Calculated properties

formula & symmetry & system & theory & remark & result \\
\hline
GaSb & F-43m & in shear on (110) along [001], other stresses relaxed & r2SCAN & - & lowest phonon frequency (over a small supercell's wavevectors without the translations, negative if imaginary, at 28% shear strain) 1.00 THz \\
Ni & Fm-3m & under (111)[1-10] shear, all other stress components relaxed & PBEsol & - & lowest phonon frequency (over a small supercell's wavevectors without the translations, negative if imaginary, at 12.2% shear strain) 2.12 THz \\
Ru & Fm-3m & [111] tensile test at a constant confining pressure of 8 GPa, other stresses relaxed, stress and strain measured from the hydrostatically compressed state & r2SCAN & past the first instability in r2SCAN & lowest phonon frequency (over a small supercell's wavevectors without the translations, negative if imaginary, at 5% tensile strain) -1.53 THz; lowest phonon frequency (over a small supercell's wavevectors without the translations, negative if imaginary, at 10% tensile strain) -4.20 THz; lowest phonon frequency (over a small supercell's wavevectors without the translations, negative if imaginary, at 15% tensile strain) -5.28 THz \\
Ag & Fm-3m & under uniaxial tension along [111], all other stress components relaxed & r2SCAN & past the first instability in r2SCAN & lowest phonon frequency (over a small supercell's wavevectors without the translations, negative if imaginary, at 10% tensile strain) 1.06 THz; lowest phonon frequency (over a small supercell's wavevectors without the translations, negative if imaginary, at 17.5% tensile strain) -0.99 THz \\